{"compound": "Sc₅SiS₅", "space_group": "C2/m, No. 12", "system": "neutral vacancy on the Sc sublattice (site 3 of 3), 44-atom host supercell, chemical potentials taken from the elemental phases", "method": "PET-OMAD-S (machine-learned potential)", "formation energy E_f [eV]": 4.4}
{"compound": "SnSi₅Ge₆", "space_group": "P2, No. 3", "system": "neutral Sn-on-Ge antisite defect (next to 4 Si), 24-atom host supercell, chemical potentials taken from the elemental phases", "method": "LDA", "remark": "doubtful: it includes the strain energy of another functional's geometry", "formation energy E_f [eV]": 0.3}
{"compound": "Ca₂MnSnSe₄", "space_group": "P2/m, No. 10", "system": "neutral Sn-on-Se antisite defect (next to 3 Ca, 1 Mn and 2 Sn), 32-atom host supercell, chemical potentials taken from the elemental phases", "method": "LDA", "remark": "doubtful: it includes the strain energy of another functional's geometry", "formation energy E_f [eV]": 3.2}
{"compound": "Mg₃Y₂Si₃N₈", "space_group": "Pm, No. 6", "system": "neutral Y self-interstitial, 32-atom host supercell, chemical potentials taken from the elemental phases", "method": "WC", "remark": "doubtful: it includes the strain energy of another functional's geometry", "formation energy E_f [eV]": 2.5}
{"compound": "In₂Ga₂SSe₃", "space_group": "Pm, No. 6", "system": "neutral vacancy on the Ga sublattice (next to 1 Ga, 2 S and 1 Se), 32-atom host supercell, chemical potentials taken from the elemental phases", "method": "BEEF-vdW", "remark": "doubtful: it includes the strain energy of another functional's geometry", "formation energy E_f [eV]": 2.5}
{"compound": "LaTiO₃", "space_group": "P1̄, No. 2", "system": "neutral vacancy on the La sublattice, 30-atom host supercell, chemical potentials taken from the elemental phases", "method": "r²SCAN", "formation energy E_f [eV]": 4.5}
{"compound": "Y3Ru2Al9", "space_group": "Immm", "system": "neutral Al vacancy (10-fold site), 42-atom cell, from the pure elements", "method": "r²SCAN", "formation energy E_f [eV]": 2.1}
{"compound": "InAl₃AsSb₃", "space_group": "Amm2, No. 38", "system": "neutral Al-on-In antisite defect, 32-atom host supercell, chemical potentials taken from the elemental phases", "method": "LDA", "remark": "doubtful: it includes the strain energy of another functional's geometry", "formation energy E_f [eV]": -0.1}